wurtzite AlN [P63mc], As on N's site, charge +2, 2 unpaired electrons, no free-carrier scattering, 1e20 defects/cm³, averaged over directions | r2SCAN + T-matrix and Boltzmann transport (remark: this method missed its lab check on dopants that give free carriers; the defect's scattering is probably a little low; leaves out scattering by the defect's spin or reorientation; rough, as its electronic state depends on the k-points) | kL (T = 200 K) 107 W/(m K) | kL (T = 400 K) 72.5 W/(m K) | kL (T = 600 K) 56.7 W/(m K)
Mo on Si's site in a stack of amorphous SiO2 between Mo(110) electrodes with 1.8 more O per nm², 2.4 Å from the electrode's outer plane at interface 1, at a site bonded to 4 O, 8.9×10¹³ per cm² | r²SCAN (remark: one site in one model; includes another atom's leaving its site; includes a wider rearrangement of the stack; only its sign was checked against measurements) | electron injection barrier shift (positive = EWF increase) 0.28 eV
hydroxylated (0001) surface of wurtzite ZnO with 5.6 bridging OH groups per nm², full inhibitor layer of aniline (bound by aniline + OH* → C6H6N* + H2O), surface cell area 1.44 nm², 4.9 molecules nm⁻² | r2SCAN+rVV10 (remark: this method missed its lab check on layers' densities and losses; the full layer is unfavourable at 200 °C and 100 Pa) | average reaction energy per molecule 0.07 eV | reaction energy for re-adsorption of the most weakly bound molecule 0.47 eV
adsorbate-free Si(001)-(2×1) strained biaxially by −1.5% in the surface plane, reaction SiH4(g) → SiH3* + H* (dissociative adsorption) at the two atoms of one dimer (bare Si and bare Si), periodic surface cell, 2.29 nm² | transition-state theory on r2SCAN+rVV10 (remark: this method missed its lab check on barriers) | log k (base 10, s⁻¹) referenced to the adsorbed state, T = 800 °C 10.8 | log k (base 10, s⁻¹) referenced to the adsorbed state, T = 1000 °C 10.9